Within HSE06-D3(BJ)//r2SCAN+rVV10, the etch step (*As)2(*AsCl)GaCl → the surface without it + GaCl(g) (GaCl leaving; once the site has reacted with 1 Cl2) on (110) face of GaAs with no preadsorbed species (supercell cross-section 1.35 nm²) (remark: not checked against measurements) is found to have a reaction energy ΔE with the products at infinite separation of 2.90 eV and an energy required to desorb the volatile reaction product of 1.22 eV.
The etch step H(g) → H (on the site's own Si), with none of the surface's bonds parted (the first reaction of H• near the Si-Si chain bond of (*Si)(*SiF)2SiF) on F-Si(110) surface with each top Si atom singly terminated (supercell cross-section 1.25 nm²) was studied in HSE06-D3(BJ)//r2SCAN+rVV10 (remark: not checked against measurements), where its product energy relative to the separated reactants equals -0.50 eV.
Within r2SCAN+rVV10//rev-vdW-DF2, the reaction HCOOH* → CHOH* + O* on Ru(0001) precovered with 1.3 dmbd per nm² (1.59 nm² cell, dmbd: 2,3-dimethylbutadiene) (remark: not checked against measurements; an adsorbed state may be short-lived) is found to have a ΔE_r (each adsorbed species calculated separately) of -0.77 eV.
The etch step (*Ge)(*GeH)2GeCl + Cl2(g) → (*Ge)(*GeH)GeCl2 + *GeHCl (Cl2 breaking the Ge-Ge chain bond) on H-Ge(110) surface with each top Ge atom singly terminated (supercell cross-section 1.36 nm²) was studied in HSE06-D3(BJ)//r2SCAN+rVV10 (remark: not checked against measurements; a ligand bridges two atoms, which the equation doesn't show; other bonds change too), where its product energy relative to the separated reactants equals -0.63 eV.
the reaction Hf(NH2)Cp2Cl2* → Hf(HCl)Cp2(NH)Cl* on Hf/N-terminated HfN(100) was studied in rev-vdW-DF2 (remark: this method puts whole depositions too far uphill; an adsorbate's ring lies on the surface, and has nearly left its metal), where its ΔE_r (each adsorbed species calculated separately) equals 1.52 eV.
Within r2SCAN+rVV10//rev-vdW-DF2, the reaction Co(tmeda)Cl2* + Zn* → Co(tmeda)Cl* + ZnCl* on Co(0001) (tmeda: tetramethylethylenediamine) (remark: this method puts whole depositions too far uphill; a bond is so stretched that an adsorbate may be little more than its pieces; a pose with a barely broken bond is lower) is found to have a ΔE_r (each adsorbed species calculated separately) of 0.45 eV.
Within PBE0-D3(BJ) on r2SCAN+rVV10 geometries, the reaction Al-O + HF → Al-F + H-O of one molecule with one Al-O bond in LaAlO3 with an amorphous structure (local geometry of one site picked for a low-energy final state: 1.76 Å bond from the attacked Al (4 O ligands) to the leaving O (bound to 2 Al and 1 La, angles to the bond 95° and 121°)) (remark: the same calculation in r2SCAN+rVV10 missed its lab check on reaction energies; a learned potential made the glass; other bonds change too; the search is unsure in glasses with a metal; the molecule falls apart with no barrier; the attacked bond doesn't fully break) is found to have a Δ_rE relative to the infinitely separated molecule and glass, negative if exoergic of -2.09 eV.
Within rev-vdW-DF2//r2SCAN+rVV10, the reaction O-H* + VCp2 → O-V(C5H5)* + CpH (first ligand exchange) on α-cristobalite SiO2(101) surface with a single-silanol density of 4.9 nm⁻² (periodic surface cell, 1.63 nm²) (remark: not checked against measurements; a second program differs on some of this step's energies) is found to have a net reaction energy including product desorption, from separated reactants to separated products of 0.90 eV, a reaction energy excluding product desorption (separated reactants to adsorbed products) of -0.36 eV and an energy cost of desorbing the gaseous product from the surface of 1.26 eV.
Within rev-vdW-DF2, the reaction N2H4* → NH2NH* + H* on Rh(111) precovered with 1.3 (Cp) per nm² (1.57 nm² cell) (remark: not checked against measurements) is found to have a ΔE_r (each adsorbed species calculated separately) of -0.46 eV.
Within RPBE//rev-vdW-DF2, the SiH3CH2CHCH2* → CH2CHCH2* + SiH3* step on the Ni/Si-terminated NiSi(010) slab (bulk axes ordered b < a < c) (remark: not checked against measurements; a pose with a barely broken bond is lower) is found to have a ΔE_r (each adsorbed species calculated separately) of 0.34 eV.
The reaction AlCl3 → AlCl2* + Cl* (dissociative adsorption) on adsorbate-free Ta(110) (periodic surface cell, 1.23 nm²) was studied in RPBE//r2SCAN+rVV10 (remark: not checked against measurements), where its reaction energy at the most stable site found, from separated reactants to product equals -2.24 eV.
the reaction CH3CH2OH* → CH3CHOH* + H* on Mo(110) precovered with 2.7 CH2CHCH2 per nm² (1.12 nm² cell) was studied in rev-vdW-DF2 (remark: not checked against measurements), where its ΔE_r (each adsorbed species calculated separately) equals -0.30 eV.
the reaction SiF2* → SiF* + F* on Co/Si-terminated CoSi2(110) was studied in RPBE//rev-vdW-DF2 (remark: not checked against measurements), where its ΔE_r (each adsorbed species calculated separately) equals -0.19 eV.
Within RPBE//rev-vdW-DF2, the reaction Si2H6* → 2 SiH3* on Ni-terminated δ-Ni2Si(100) (axes b < a < c) precovered with 5.7 CO per nm² (1.05 nm² cell) (remark: not checked against measurements; an adsorbate has partly split; it may split as it lands; the layer rearranges into a higher form than its reference, and a lower one may exist) is found to have a ΔE_r (each adsorbed species calculated separately) of -0.96 eV.
Within r2SCAN+rVV10, the reaction Cl* + H* → HCl(g) (recombinative desorption) at neighbouring atoms of two dimers in one row (Ge-Cl and Si-H) on otherwise H-passivated Ge(001)-2×1 surface (periodic surface cell, 2.56 nm²) (remark: not checked against measurements) is found to have a reaction energy with products at infinite separation of 2.70 eV.
the step in which adsorbed CH2C(O)O and adsorbed O react to give adsorbed CHC(O)O and adsorbed OH on Pt(111) was studied in RPBE//rev-vdW-DF2 (remark: not checked against measurements), where its ΔE_r (each adsorbed species calculated separately) equals -0.31 eV.
Within r2SCAN+rVV10//rev-vdW-DF2, the splitting of AlH(CH3)2* into AlH(CH3)* and CH3* on the aluminum-terminated (100) face of RuAl already carrying 5.6 adsorbed chlorine atoms per square nanometer (cell cross-section 1.07 nm^2) (remark: this method puts whole depositions too far uphill; the search may have missed a lower arrangement of the layer) is found to have a ΔE_r (each adsorbed species calculated separately) of 0.25 eV.
Within RPBE//rev-vdW-DF2, the elementary step AlF2I* → AlFI* + F* on D0₂₃-type ZrAl3(110) with Al termination (remark: this method puts whole depositions too far uphill) is found to have a ΔE_r (each adsorbed species calculated separately) of 0.22 eV.
Within RPBE//rev-vdW-DF2, the reaction Cu(P(CH3)3)(acac)* + O* → Cu(P(CH3)3)* + CH3C(O)2CHC(CH3)O* on Cu(111) (acac: acetylacetonate) (remark: this method puts whole depositions too far uphill) is found to have a ΔE_r (each adsorbed species calculated separately) of 0.68 eV.
Within optB88-vdW//rev-vdW-DF2, HCOOH* → COOH* + H* on Ir(211) at an hfac precoverage of 1.6 nm⁻² (1.82 nm² cell, hfac: hexafluoroacetylacetonate) (remark: not checked against measurements) is found to have a ΔE_r (each adsorbed species calculated separately) of -0.76 eV.
Within PBE0-D3(BJ) on r2SCAN+rVV10 geometries, the reaction Ta-N + H2S → Ta-SH + H-N of one molecule with one Ta-N bond in Ta3N5 with an amorphous structure (for a single typical 2.09 Å bond, target Ta 5-fold coordinated by N, leaving N 4-fold by Ta at 97°, 99° and 148° to the bond) (remark: the same calculation in r2SCAN+rVV10 missed its lab check on reaction energies; a learned potential made the glass; other bonds change too; the search is unsure in glasses with a metal; the attacked bond doesn't fully break) is found to have a Δ_rE relative to the infinitely separated molecule and glass, negative if exoergic of 0.93 eV.
Within RPBE//rev-vdW-DF2, the dissociation of adsorbed SiH4 into adsorbed SiH3 and H on O-covered, Si-terminated tetragonal WSi2(112) (14.5 O nm⁻²) (cell cross-section 1.24 nm^2) (remark: not checked against measurements; the surface itself rearranges; the layer rearranges into a lower form than its reference; the layer has a lower arrangement that the search missed; may include a further rebuilding of the surface) is found to have a ΔE_r (each adsorbed species calculated separately) of 0.13 eV.
The reaction O-H* + BCl3 → O-BCl2* + HCl (first ligand exchange) on (-111) surface of monoclinic HfO2, hydroxylated with 2.3 terminal and 2.3 bridging OH plus 2.3 H2O per nm² (slab area 1.31 nm² per cell) was studied in RPBE//r2SCAN+rVV10 (remark: not checked against measurements), where its E_rxn at the preferred site among those considered (non-interacting reactants to non-interacting products) equals -0.58 eV.
The etch step F2(g) → F (on 2 La and 1 O) + F (on 3 La), with the surface's La-O formed (F2 breaking its F-F bond) on bare hexagonal La2O3(0001) (1.20 nm² cell) was studied in HSE06-D3(BJ)//r2SCAN+rVV10 (remark: not checked against measurements), where its product energy relative to the separated reactants equals -2.95 eV.
Within r2SCAN+rVV10, the reaction P-O + CH3OH → P-OCH3 + H-O of one molecule with one P-O bond in phosphorus-doped oxide (PSG) with 1 P per 8 Si (Si32P4O74 cell) (representative scissile bond of 1.58 Å, attacked P center 4-fold coordinated by O, departing O 2-fold by P with a bond angle of 132°) (remark: this method missed its lab check on reaction energies; the glass is a bond-switching model) is found to have a Δ_rE relative to the infinitely separated molecule and glass, negative if exoergic of -0.14 eV.
Si3H8(ads) → SiH3SiH2(ads) + SiH3(ads) on TaSi2(10-12) (Si termination, Si precoverage 11.8 nm⁻²) (cell cross-section 1.53 nm^2) was studied in RPBE//rev-vdW-DF2 (remark: not checked against measurements), where its ΔE_r (each adsorbed species calculated separately) equals -1.57 eV.
Within rev-vdW-DF2//r2SCAN+rVV10, the reaction GaCl3(g) → GaCl2* + Cl* (dissociative adsorption; GaCl2 goes to the Al atom and Cl to the N atom) at two bonded surface atoms (bare Al and bare N) on clean AlN(11-20) (1.07 nm² cell) (remark: not checked against measurements; other bonds change too) is found to have a reaction energy ΔE (separated reactants → product) of -1.17 eV.
The etch step *Mg + *OH + HF(g) + HF(g) → *Mg-F + HF(g) + H2O(g) (HF turning OH into H2O, with a second HF as the proton's relay) on hydroxylated MgO(111), 13.1 bridging OH/nm² (supercell cross-section 0.91 nm²) was studied in HSE06-D3(BJ)//r2SCAN+rVV10 (remark: not checked against measurements), where its rxn energy (sep. reactants → sep. products, best site found) equals -0.88 eV.
Within r2SCAN+rVV10//rev-vdW-DF2, the elementary step SiCl3OC(CH3)(CHC(CH3)(O))(ads) → SiCl2OC(CH3)(CHC(CH3)(O))(ads) + Cl(ads) on ScSi(010) with Sc/Si termination, indexed with axes c < a < b (remark: not checked against measurements; a lower, chelated state may have been missed) is found to have a ΔE_r (each adsorbed species calculated separately) of -2.34 eV.
Within RPBE//r2SCAN+rVV10, the etch step (*N)3Si(NH2) + HCl(g) → (*N)2SiCl(NH2) + *NH (HCl breaking the Si-N back bond) on β-Si3N4(10-10) (NH2: 4.5 nm⁻², NH: 4.5 nm⁻²) (supercell cross-section 1.32 nm²) (remark: not checked against measurements) is found to have a product energy relative to the separated reactants of 0.93 eV and a reaction energy from separated reactants to product at the most favorable site found of 0.82 eV.
Within r2SCAN on r2SCAN+rVV10 geometries, the reaction Si-CH3 + CH3OH → Si-OCH3 + CH4 of one molecule with one Si-CH3 bond in amorphous hydrogenated silicon carbide (a-SiC:H) containing 42 at.% hydrogen (Si40C44H60 model) (at one typical 1.88 Å bond of the attacked SiC4 unit, leaving-group C attached to 3 H and 1 Si, its other bonds at 106°, 108° and 120° to this one) (remark: the same calculation in r2SCAN+rVV10 missed its lab check on reaction energies; the glass is a bond-switching model) is found to have an E(reacted glass) + E(gas-phase by-product) − E(pristine glass) − E(gas-phase reactant) of -1.24 eV.
dissociation of adsorbed CH3CCHC(CH3)O into CH3CCHCCH3* and O* on Al-terminated Ni2Al3(10-11) was studied in rev-vdW-DF2 (remark: not checked against measurements), where its ΔE_r (each adsorbed species calculated separately) equals -1.53 eV.